Boltzmann equation in r²SCAN run on CdCu2In2Se5 (Cm) finished: wave-like tunneling fraction of the lattice thermal conductivity at 300 K from the Boltzmann transport equation with r2SCAN = 2.84 %, r2SCAN Boltzmann-equation mean phonon linewidth relative to frequency at 300 K = 3.77 %
Boltzmann equation in r²SCAN run on AlN finished: wave-like tunneling fraction of the lattice thermal conductivity at 300 K from the Boltzmann transport equation with r2SCAN = 0.00 %, lattice thermal conductivity anisotropy ratio κ_max/κ_min at 300 K (BTE, r2SCAN) = 1.12, minimum over directions of the lattice thermal conductivity κl at 300 K from r2SCAN Boltzmann transport = 311.57 W/m-K, r2SCAN Boltzmann-equation mean phonon linewidth relative to frequency at 300 K = 0.20 %, average lattice thermal conductivity at 300 K (r2SCAN) = 336.94 W/m-K [experiment: thermal conductivity = 285 W/(m K) (300 K)]
Boltzmann equation in r²SCAN run on Cs3O8Ta (I-42m) finished: wave-like tunneling fraction of the lattice thermal conductivity at 300 K from the Boltzmann transport equation with r2SCAN = 28.36 %, lattice thermal conductivity anisotropy ratio κ_max/κ_min at 300 K (BTE, r2SCAN) = 1.02, minimum over directions of the lattice thermal conductivity κl at 300 K from r2SCAN Boltzmann transport = 0.72 W/m-K, r2SCAN Boltzmann-equation mean phonon linewidth relative to frequency at 300 K = 7.38 %, lattice thermal conductivity (κxx + κyy + κzz)/3 at 300 K (r2SCAN, BTE) = 0.72 W/m-K, direction-averaged κL (r2SCAN, 300 K, 20 nm grains) = 0.55 W/m-K
Boltzmann equation in r²SCAN+D4 run on AsSb2Se2 (C2/m) finished: wave-like tunneling fraction of the lattice thermal conductivity at 300 K from the Boltzmann transport equation with r2SCAN = 6.46 %, lattice thermal conductivity (κxx + κyy + κzz)/3 at 300 K (r2SCAN, BTE) = 1.79 W/m-K, mean phonon Γ/ω (r2SCAN+vdW, 300 K) = 3.6 %, vdW-corrected r2SCAN phonon thermal conductivity κph in the direction of poorest heat conduction at 300 K = 0.72 W/m-K, lattice thermal conductivity anisotropy ratio κ_max/κ_min at 300 K (BTE, r2SCAN) = 4.89